Computed values

crystal	system	method	remark	quadrupole interaction constant C_Q of the ⁷¹Ga nucleus [MHz]
amorphous InGaZnO4 of low density (4.75 g/cm³)	Ga atom (bonded to 4 O at 1.82 to 1.98 Å), defect-free, quenched sample 2	r2SCAN with semicore states	such values missed their lab check; a learned potential made the glass	28.9